DFT results

Q: What does PET-OMAD-S (machine-learned potential) give for AlB2-type NbB2 (P6/mmm) (biaxial ε∥ = -0.8%, (10-10) plane) (remark: without LO-TO splitting)?
A: The highest-frequency Γ mode without LO–TO splitting is 785 cm⁻¹.

Task: estimate the HISS result for NiPd2Zn (Fm-3m) (remark: without LO-TO splitting).
Answer: highest-frequency Γ mode without LO–TO splitting 224 cm⁻¹

Task: estimate the DFT-r2SCAN result for CuZnGe (F-43m) (remark: without LO-TO splitting).
Answer: highest-frequency Γ mode without LO–TO splitting 208 cm⁻¹

Task: estimate the CAM-B3LYP result for ordered In0.4Al0.6Sb (I-4m2) (at p = 1 GPa) (remark: without LO-TO splitting).
Answer: highest-frequency Γ mode without LO–TO splitting 347 cm⁻¹

Task: estimate the DFT-r2SCAN result for Na2FrAsSe4 (I-42m) (remark: without LO-TO splitting).
Answer: highest-frequency Γ mode without LO–TO splitting 288 cm⁻¹

Task: estimate the DFT-PBEsol result for HfZr2VN4 (P-6m2) (remark: without LO-TO splitting).
Answer: highest-frequency Γ mode without LO–TO splitting 660 cm⁻¹

Task: estimate the MACE-MPA-0 (machine-learned potential) result for CoRhMnSi (F-43m) (remark: without LO-TO splitting).
Answer: highest-frequency Γ mode without LO–TO splitting 291 cm⁻¹

Q: What does DFT-r2SCAN give for SnCrO2 (P6_3/mmc) (biaxial ε∥ = +1.5%, (11-20) plane) (remark: without LO-TO splitting)?
A: The highest-frequency Γ mode without LO–TO splitting is 570 cm⁻¹.